With r2SCAN, we obtain for P(O) in wurtzite BeO (2.78% P) a computed widest gap near the Fermi level of 5.008 eV and a computed gap between filled and empty levels of 0.000 eV. Measurements on undoped BeO (P63mc) find a band gap of 10.6 eV.
With r2SCAN+D4, we obtain for Al3BP2As2 in Pmm2 a computed widest gap near the Fermi level of 0.970 eV and a computed gap between filled and empty levels of 0.970 eV.
Calculations on rutile GeO2 in P42/mnm with vdW-DF-C09 yield a computed widest gap near the Fermi level of 0.836 eV and a computed gap between filled and empty levels of 0.836 eV. In the lab, it shows an optical gap of 5.35 eV (rutile, direct-allowed transition).
With HSE06, we obtain for V(P)⁰ (site 2 of 3) in monoclinic In₂NP in Cm (36-atom cell) a computed widest gap near the Fermi level of 0.373 eV and a computed gap between filled and empty levels of 0.000 eV.
With LDA, we obtain for a neutral C-on-N antisite in HgC4N2H4Br2 in C2/m (26-atom cell) a computed widest gap near the Fermi level of 1.402 eV and a computed gap between filled and empty levels of 0.000 eV.
Calculations on Li(Zr) in scheelite-type ZrGeO₄ (1 in 8) with HSE06 yield a computed widest gap near the Fermi level of 4.594 eV, a computed gap between filled and empty levels of 0.114 eV, a net spin moment of the cell of 3 μB and a largest spin moment on one atom of 0.446 μB.
With HSE06, we obtain for C(N) (next to 3 Al and 1 In) in orthorhombic In₃Al₄N₇ (indium aluminum nitride) in Imm2 (1 in 14) (remark: doubtful: the run may have ended in a false, metastable or unconverged electronic or spin state) a computed widest gap near the Fermi level of 1.027 eV, a computed gap between filled and empty levels of 0.000 eV and a largest spin moment on one atom of 0.292 μB.
With HSE06, we obtain for tetragonal K₂CdTiO₄ (potassium cadmium titanium oxide) in I4̄ a computed widest gap near the Fermi level of 4.526 eV and a computed gap between filled and empty levels of 4.526 eV.
Calculations on cubic PoO₂ in Fm3̄m with PBEsol yield a computed widest gap near the Fermi level of 1.533 eV and a computed gap between filled and empty levels of 1.533 eV.
Calculations on Se(As) (site 6 of 7) in triclinic ordered Ga₀.₆₂₅Al₀.₃₇₅P₀.₁₂₅As₀.₈₇₅ in P1 (1 in 14) with r2SCAN yield a computed widest gap near the Fermi level of 1.422 eV and a computed gap between filled and empty levels of 0.000 eV.
With N12, we obtain for monoclinic FrCuCl₃ (francium copper chloride) in C2/c a computed widest gap near the Fermi level of 3.513 eV and a computed gap between filled and empty levels of 0.421 eV.
Calculations on tetragonal ordered Ge₀.₆₂₅Si₀.₃₇₅ in P4̄m2 with LDA yield a computed widest gap near the Fermi level of 0.331 eV and a computed gap between filled and empty levels of 0.331 eV.